First-principles data

A bromine-for-tellurium substitution (Br(Te)) (site 4 of 8) in VMo₃Te₈ in Pm (substituted fraction x = 1/16) was studied in DFT (LDA), where its density of electronic states g(E) within roughly 0.4 eV on either side of the Fermi level equals 0.401 states/eV per atom.

Within PBE+D3(BJ), a zinc-for-gallium substitution (ZnGa) (site 1 of 3) in InGa₃Te₄ in P3m1 (substituted fraction x = 1/12) is found to have a cell length a of 4.145 angstrom, a lattice parameter c of 16.45 angstrom, an average distance from the dopant site to its 4 nearest neighbors of 2.627 angstrom and a ΔV/V (per-atom volumes) of -1.227 %.

In2GaAlO6 in R3 was studied in PW91 (remark: doubtful), where its directional harmonic mean hole mass ⟨1/m_h*⟩⁻¹ equals 1.626 m0.

A hafnium-for-scandium substitution (HfSc) in LiSc₂Ga₂ in P4/mbm (substituted fraction x = 1/12) was studied in DFT (PBEsol) (remark: doubtful: it includes the strain energy of another functional's geometry), where its ΔE_sub equals 0.3 eV.